At the PBEsol level, a neutral magnesium-on-tin antisite in Mg<sub>2</sub>SnSiN<sub>4</sub> in I-4 (32-atom cell) shows a calculated largest gap near E<sub>F</sub> of 2.019 eV and a calculated E<sub>gap</sub> (HOMO-LUMO) of 0.000 eV.
At the PBEsol level, a neutral missing tellurium atom in SnGeSeTe in R3m (28-atom cell) shows a calculated largest gap near E<sub>F</sub> of 0.282 eV and a calculated E<sub>gap</sub> (HOMO-LUMO) of 0.000 eV.
According to PBE, α-germanium telluride (under +1% of biaxial strain in the (0001) plane) has a calculated largest gap near E<sub>F</sub> of 0.423 eV and a calculated E<sub>gap</sub> (HOMO-LUMO) of 0.423 eV. When unstrained GeTe (R3m) is measured, the optical gap is 0.8 eV (crystalline, approximate absorption edge, probably Burstein-shifted above the true gap).
According to PBE0@PBE, chlorine substituting for oxygen (site 1 of 2) in Cs<sub>3</sub>TaO<sub>8</sub> in I-42m (1 in 16) (remark: doubtful) has a calculated largest gap near E<sub>F</sub> of 3.520 eV.
At the HSE06 level, a sheet of As2Se3 shows a calculated largest gap near E<sub>F</sub> of 1.160 eV and a calculated E<sub>gap</sub> (HOMO-LUMO) of 1.160 eV.
At the HSE06 level, In<sub>2</sub>SeS in P6<sub>3</sub>mc shows a calculated largest gap near E<sub>F</sub> of 1.485 eV and a calculated E<sub>gap</sub> (HOMO-LUMO) of 1.485 eV.
At the PBEsol level, a neutral O interstitial in rutile TiO2 in P42/mnm (24-atom cell) shows a calculated largest gap near E<sub>F</sub> of 2.096 eV and a calculated E<sub>gap</sub> (HOMO-LUMO) of 2.096 eV. As measured, undoped TiO2 (rutile, P42/mnm) has a band gap of 3.0 eV.
At the PBE+D3 level, LiAgIn<sub>2</sub>Te<sub>4</sub> in I-4 shows a calculated largest gap near E<sub>F</sub> of 0.962 eV and a calculated E<sub>gap</sub> (HOMO-LUMO) of 0.962 eV.
According to PBEsol, indium substituting for zinc in ZnZrO<sub>3</sub> (zinc zirconate) in R3c (1 in 8) (remark: doubtful: the moment doesn't fit the electron count, so bands are partly filled on this k-mesh) has a calculated largest gap near E<sub>F</sub> of 2.887 eV and a calculated E<sub>gap</sub> (HOMO-LUMO) of 0.000 eV.
At the HSE06 level, a neutral selenium-on-sulfur antisite in Al<sub>2</sub>SeS in Pmn2<sub>1</sub> (32-atom cell) shows a calculated largest gap near E<sub>F</sub> of 2.510 eV and a calculated E<sub>gap</sub> (HOMO-LUMO) of 2.510 eV.
At the r2SCAN+D3(BJ) level, Se substituting for Br in VBrCl in Cm (1 in 12) shows a calculated largest gap near E<sub>F</sub> of 1.659 eV and a calculated E<sub>gap</sub> (HOMO-LUMO) of 0.231 eV.
At the PBE level, a neutral indium-on-aluminum antisite in CdInAlO<sub>4</sub> in R3m (28-atom cell) shows a calculated largest gap near E<sub>F</sub> of 1.053 eV and a calculated E<sub>gap</sub> (HOMO-LUMO) of 1.053 eV.